PBEsol+DMFT run on Au10CrTi (space group No. 47), superlattice with a 1 + 1 repeat finished: maximum PM-phase persistent d-shell moment = 4.459 Bohr magnetons, highest instantaneous on-site magnetic moment of the d electrons = 4.525 Bohr magnetons
PBEsol+DMFT run on FeZr6Se2 (space group No. 189) finished: maximum PM-phase persistent d-shell moment = 0.286 Bohr magnetons, highest instantaneous on-site magnetic moment of the d electrons = 1.781 Bohr magnetons, mass enhancement m*/m = 1.083
PBEsol+DMFT run on Mn4TiZr (space group No. 216) finished: maximum PM-phase persistent d-shell moment = 0.710 Bohr magnetons, highest instantaneous on-site magnetic moment of the d electrons = 2.132 Bohr magnetons, mass enhancement m*/m = 1.699
PBEsol+DMFT run on GaCoMn2 (space group No. 216) finished: maximum PM-phase persistent d-shell moment = 3.254 Bohr magnetons, highest instantaneous on-site magnetic moment of the d electrons = 3.483 Bohr magnetons
PBEsol+DMFT run on Ga4Co6FeMn (space group No. 65), superlattice with a 1 + 1 repeat finished: maximum PM-phase persistent d-shell moment = 3.383 Bohr magnetons, highest instantaneous on-site magnetic moment of the d electrons = 3.577 Bohr magnetons
PBEsol+DMFT run on Fe4Mn2SiGe (space group No. 123), superlattice with a 1 + 1 repeat finished: maximum PM-phase persistent d-shell moment = 2.356 Bohr magnetons, highest instantaneous on-site magnetic moment of the d electrons = 2.851 Bohr magnetons
PBEsol+DMFT run on Pt2Mo (space group No. 139) finished: maximum PM-phase persistent d-shell moment = 0.112 Bohr magnetons, highest instantaneous on-site magnetic moment of the d electrons = 1.770 Bohr magnetons, mass enhancement m*/m = 1.072
PBEsol+DMFT run on Co2IrMo (space group No. 38) finished: maximum PM-phase persistent d-shell moment = 0.392 Bohr magnetons, highest instantaneous on-site magnetic moment of the d electrons = 1.772 Bohr magnetons, mass enhancement m*/m = 1.540
PBEsol+DMFT run on Ti2FeCoNi2GaAl (space group Pmm2), 1 + 1 superlattice finished: maximum PM-phase persistent d-shell moment = 0.528 Bohr magnetons, highest instantaneous on-site magnetic moment of the d electrons = 1.744 Bohr magnetons, mass enhancement m*/m = 1.530
PBEsol+DMFT run on tetragonal IrTi finished: maximum PM-phase persistent d-shell moment = 0.140 Bohr magnetons, highest instantaneous on-site magnetic moment of the d electrons = 1.571 Bohr magnetons, mass enhancement m*/m = 1.125
PBEsol+DMFT run on CrB4 (space group No. 58) finished: maximum PM-phase persistent d-shell moment = 0.069 Bohr magnetons, highest instantaneous on-site magnetic moment of the d electrons = 1.771 Bohr magnetons, mass enhancement m*/m = 1.110
PBEsol+DMFT run on CoRuNb (space group No. 194) finished: maximum PM-phase persistent d-shell moment = 0.148 Bohr magnetons, highest instantaneous on-site magnetic moment of the d electrons = 1.724 Bohr magnetons, mass enhancement m*/m = 1.244
PBEsol+DMFT run on Cd2NiCo2CuFe2 (space group No. 115) finished: maximum PM-phase persistent d-shell moment = 2.420 Bohr magnetons, highest instantaneous on-site magnetic moment of the d electrons = 2.634 Bohr magnetons
PBEsol+DMFT run on hexagonal close-packed Ti finished: maximum PM-phase persistent d-shell moment = 0.139 Bohr magnetons, highest instantaneous on-site magnetic moment of the d electrons = 1.681 Bohr magnetons, mass enhancement m*/m = 1.214
PBEsol+DMFT run on WMoGe4 (space group No. 65), superlattice with a 1 + 1 repeat finished: maximum PM-phase persistent d-shell moment = 0.051 Bohr magnetons, highest instantaneous on-site magnetic moment of the d electrons = 1.709 Bohr magnetons, mass enhancement m*/m = 1.041
PBEsol+DMFT run on HfCr2 (space group Fd-3m) finished: maximum PM-phase persistent d-shell moment = 0.172 Bohr magnetons, highest instantaneous on-site magnetic moment of the d electrons = 2.038 Bohr magnetons, mass enhancement m*/m = 1.229